{"formula": "hydroxylated (-111) surface of monoclinic HfO2 with 2.3 terminal and 2.3 bridging OH groups per nm²", "case": "surface Hf atom (bonded to 6 O, and to O of the adsorbate; 1.6 Å below the adsorbate-free surface's top heavy atom) beside the adsorbed product of the step O-H* + O-Zr(OH)3* → (O)2Zr(OH)2* + H2O (earlier: ZrCl4 binds at O-H and loses Cl as HCl, then H2O replaces the grafted group's Cl with OH, releasing HCl (three times)), 0.76 nm⁻² coverage", "xc": "HSE06 ΔSCF on r2SCAN+rVV10 geometries", "remark": "its lab check passed, but had no case like this; the product may have lower forms; less sure for a transition metal in a compound", "core-level Hf 4f7/2 binding-energy shift (relative to the substrate's own line) [eV]": 0.30}